Formula; Symmetry; System; Theory; Remark; Calculated largest eigenvalue gap in the neighborhood of the Fermi level [eV]; Calculated E_gap (HOMO-LUMO) [eV]; experimental value
SbAsO3; -; neutral antisite arsenic on the antimony sublattice in a sheet, 30 atoms per supercell; HISS; -; 5.819; 5.819; -
BaSr2S3; Immm, No. 71; lutetium replacing strontium, 1 out of 10; HSE06; -; 3.151; 0.000; -
Mg3Ga2SnO8; Cm; -; LDA; -; 2.261; 2.261; -
RbKAgP; P2_1/m, No. 11; neutral antisite potassium on the rubidium sublattice, 32 atoms per supercell; DSH; -; 2.376; 2.376; -
Li2O; Fm-3m, No. 225; aluminum replacing lithium, 1 out of 32; HSE06; -; 6.252; 0.000; undoped Li2O (Fm-3m): band gap = 8.0 eV (single crystal)
YSb15; R3m, No. 160; -; PBEsol0; doubtful; 0.628; 0.628; -
In3Ga3P4As2; Pmm2, No. 25; neutral oxygen interstitial, 24 atoms per supercell; HSE06; -; 1.410; 1.410; -
ZnBr2; -; neutral bromine-site vacancy in a sheet, 36 atoms per supercell; HSE06; -; 4.374; 0.000; -